Pt$_{15}$ZnSi$_{8}$ in I$\bar{4}$m2, tetragonal / DFT-r2SCAN / magnetic moment per atom 0.00 Bohr magnetons per atom
Ti2PdCu2 in Immm / DFT-r2SCAN / magnetic moment per atom 0.00 Bohr magnetons per atom
Sc$_{2}$Rh$_{3}$Ga in R$\bar{3}$m, rhombohedral / DFT-r2SCAN / magnetic moment per atom 0.00 Bohr magnetons per atom
La$_{3}$AlTe$_{6}$ in Cmc2$_{1}$, orthorhombic / DFT-r2SCAN / magnetic moment per atom 0.00 Bohr magnetons per atom
K$_{2}$P$_{3}$ in Fddd, orthorhombic / DFT-r2SCAN / magnetic moment per atom 0.00 Bohr magnetons per atom
Cu$_{16}$CdZn$_{7}$Si$_{8}$S$_{32}$ in Cm, monoclinic / r²SCANh / magnetic moment per atom 0.00 Bohr magnetons per atom
CoNiGe in P6$_{3}$/mmc, hexagonal / DFT-r2SCAN / magnetic moment per atom 0.00 Bohr magnetons per atom
LiSnP in P6$_{3}$mc, hexagonal / r²SCAN+rVV10 / magnetic moment per atom 0.00 Bohr magnetons per atom
CaMgNi3B in P6/mmm / r²SCAN+rVV10 / magnetic moment per atom 0.00 Bohr magnetons per atom
Pb$_{3}$Tb$_{14}$Se$_{24}$ in C2, monoclinic / r²SCAN+rVV10 (remark: 4f moments left out) / magnetic moment per atom 0.00 Bohr magnetons per atom
La$_{12}$Y$_{11}$ScO$_{24}$(O$_{2}$)$_{12}$ in Cm, monoclinic / DFT-r2SCAN / magnetic moment per atom 0.00 Bohr magnetons per atom
CsGaP in C2/m / HSEsol / magnetic moment per atom 0.00 Bohr magnetons per atom
La$_{4}$Mg in I4/mmm, tetragonal / r²SCAN+rVV10 / magnetic moment per atom 0.12 Bohr magnetons per atom
KMo$_{3}$Te$_{3}$ in P6$_{3}$/m, hexagonal / DFT-r2SCAN / magnetic moment per atom 0.00 Bohr magnetons per atom
Sc$_{3}$Ru$_{4}$Al in Im$\bar{3}$m, cubic / DFT-r2SCAN / magnetic moment per atom 0.00 Bohr magnetons per atom
Mg$_{3}$CdSe$_{4}$ in Pmn2$_{1}$, orthorhombic / DFT-r2SCAN / magnetic moment per atom 0.00 Bohr magnetons per atom
sulvanite Cu$_{3}$NbTe$_{4}$ / DFT-r2SCAN / magnetic moment per atom 0.00 Bohr magnetons per atom
orthorhombic perovskite LaGaO$_{3}$ / DFT-r2SCAN / magnetic moment per atom 0.00 Bohr magnetons per atom
Ti$_{6}$Pd$_{7}$Al$_{16}$ in Fm$\bar{3}$m, cubic / r²SCAN+rVV10 / magnetic moment per atom 0.00 Bohr magnetons per atom
Ga16Ge8TeS7 in I-4 / r²SCANh / magnetic moment per atom 0.00 Bohr magnetons per atom
CuGa3As2Te2 in P-4m2 / DFT-r2SCAN / magnetic moment per atom 0.00 Bohr magnetons per atom
Co$_{11}$PdGa$_{24}$ in I4/mmm, tetragonal / DFT-r2SCAN / magnetic moment per atom 0.03 Bohr magnetons per atom
HfNb$_{2}$C$_{2}$N in Immm, orthorhombic / DFT-r2SCAN / magnetic moment per atom 0.00 Bohr magnetons per atom
Y2AgGa3 in P3m1 / DFT-r2SCAN / magnetic moment per atom 0.00 Bohr magnetons per atom